Simulation summary

monoclinic ordered Na₀.₇₅Li₀.₂₅N₃ (space group C2/m)
functional: r2SCAN+D3(BJ)
harmonic mean of the directional hole effective masses: 2.141 m0

PbBiO2F (space group P21/m)
functional: DFT-r2SCAN
remark: doubtful
harmonic mean of the directional hole effective masses: 1.962 m0

monoclinic HgP₂ (space group Cm)
functional: MS-PBEl
harmonic mean of the directional hole effective masses: 1.609 m0

monoclinic F₄O₂Rb₂Te (space group C2/m)
functional: r2SCAN+D4
remark: doubtful
harmonic mean of the directional hole effective masses: 4.367 m0

monoclinic CoO₆Te₂Zn (space group P2₁/c)
functional: DFT-r2SCAN
harmonic mean of the directional hole effective masses: 5.090 m0
modulus of rigidity (Hill average): 49.94 GPa
Young's modulus E in the Hill approximation: 127.2 GPa
largest local magnetic moment (spin contribution): 2.623 μB
formation energy referenced to the Pnma phases of CoTeO₃ and ZnTeO₃: 0.040 meV/atom
Poisson's ratio (Voigt–Reuss–Hill average): 0.273

BaSrBi4O12 (space group C2/m)
functional: DFT-PBEsol
remark: doubtful
harmonic mean of the directional hole effective masses: 3.913 m0

monoclinic ordered ZnSe₀.₅Te₀.₅ (space group Cm)
functional: DFT-r2SCAN
harmonic mean of the directional hole effective masses: 0.257 m0

orthorhombic CaO₄Sc₂ (space group Cmcm)
functional: DFT-PBEsol
remark: doubtful
harmonic mean of the directional hole effective masses: 1.262 m0

monoclinic AsCuNaRb (space group P2₁/m)
functional: DFT-PBEsol
remark: doubtful
harmonic mean of the directional hole effective masses: 0.544 m0

monoclinic Al₂AsB₂Ga₂P₅ (space group C2)
functional: vdW-DF2
harmonic mean of the directional hole effective masses: 0.282 m0

orthorhombic Cd₃STe₃Zn (space group Amm2)
functional: DFT-r2SCAN
harmonic mean of the directional hole effective masses: 0.204 m0
modulus of rigidity (Hill average): 16.22 GPa
Young's modulus E in the Hill approximation: 43.43 GPa
Poisson's ratio (Voigt–Reuss–Hill average): 0.338
longitudinal wave velocity of the polycrystalline aggregate: 3.467 km s⁻¹
S-wave velocity of the polycrystalline material: 1.714 km s⁻¹

triclinic NbO₁₀V₃ (space group P1)
functional: DFT-r2SCAN
harmonic mean of the directional hole effective masses: 2.910 m0
formation energy referenced to the C2/c phases of Nb₂O₅ and V₂O₅: 4.636 meV/atom

tetragonal ordered In₀.₈Ga₀.₂P (space group I-4m2)
functional: DFT-PBEsol
harmonic mean of the directional hole effective masses: 0.132 m0
modulus of rigidity (Hill average): 34.97 GPa
Young's modulus E in the Hill approximation: 89.88 GPa
c11: 123.2 GPa
c12: 30.70 GPa

rhombohedral SeZn (space group R-3m)
functional: DFT (LDA)
harmonic mean of the directional hole effective masses: 0.344 m0
experiment: SeZn (zincblende, F-43m): hole mass 0.6 m_e (300 K)

Bi2OS2 (space group C2/m), sheet, 2 layers
functional: r2SCAN+rVV10
harmonic mean of the directional hole effective masses: 1.083 m0

monoclinic CdGa₂GeO₆ (space group C2/c)
functional: DFT-r2SCAN
remark: doubtful
harmonic mean of the directional hole effective masses: 8.170 m0

trigonal AlInS₆Si₂ (space group P312)
functional: DFT (LDA)
harmonic mean of the directional hole effective masses: 1.664 m0
formation energy referenced to the P-31m phases of InSiS₃ and AlSiS₃: 6.122 meV/atom

monoclinic CdMg₂S₄Zn (space group C2)
functional: DFT-PBEsol
harmonic mean of the directional hole effective masses: 0.511 m0

cubic ordered Mg₀.₇₅Cd₀.₂₅Se (space group P-43m)
functional: WC
harmonic mean of the directional hole effective masses: 0.409 m0

orthorhombic SSeZr (space group Pmn2₁), 2D form, 2 layers thick
functional: r2SCAN+D3(BJ)-ATM
harmonic mean of the directional hole effective masses: 0.236 m0

tetragonal Cl₅ILi₄Tl₂ (space group I-42m)
functional: DFT (LDA)
harmonic mean of the directional hole effective masses: 1.472 m0
formation energy referenced to the P-4m2 phases of Li₂TlI₃ and Li₂TlCl₃: 28.13 meV/atom

monoclinic Sb₃ScSe₄Te₂ (space group Pm)
functional: DFT (LDA)
harmonic mean of the directional hole effective masses: 0.202 m0

triclinic Cu₄Se₇Si₂TeZn₂ (space group P1)
functional: DFT-r2SCAN
remark: doubtful
harmonic mean of the directional hole effective masses: 0.367 m0

Ca2MnBr6 (space group C2/m)
functional: DFT (LDA)
remark: doubtful
harmonic mean of the directional hole effective masses: 1.911 m0

ZrS2 (space group R-3m), sheet, 1 layer
functional: DFT (LDA)
harmonic mean of the directional hole effective masses: 0.233 m0

orthorhombic AgBaInSSe₂ (space group Cmcm)
functional: DFT-HSE06
harmonic mean of the directional hole effective masses: 0.760 m0

triclinic PtSSe₃Te (space group P1)
functional: DFT-r2SCAN
remark: doubtful: the gap is so narrow that the bands may be inverted
harmonic mean of the directional hole effective masses: 0.453 m0

orthorhombic AgHfS₄Sc (space group Imma)
functional: MGGAC
harmonic mean of the directional hole effective masses: 0.464 m0

Fr2Sb2As (space group Fmmm)
functional: DFT-r2SCAN
harmonic mean of the directional hole effective masses: 0.518 m0
formation energy referenced to the Fmmm phases of Fr₂Sb₃ and Fr₂As₃: 18.72 meV/atom

monoclinic ClF₂NaSn (space group P2₁/m)
functional: DFT-PBEsol
remark: doubtful
harmonic mean of the directional hole effective masses: 1.489 m0

triclinic CuO₁₄S₂ScTe₂Y (space group P1)
functional: DFT-PBEsol
remark: doubtful
harmonic mean of the directional hole effective masses: 4.279 m0

cubic perovskite CaH₃Rb
functional: DFT (LDA)
harmonic mean of the directional hole effective masses: 1.115 m0
modulus of rigidity (Hill average): 21.69 GPa
Young's modulus E in the Hill approximation: 52.13 GPa
c11: 64.58 GPa
c12: 11.45 GPa
c44: 18.93 GPa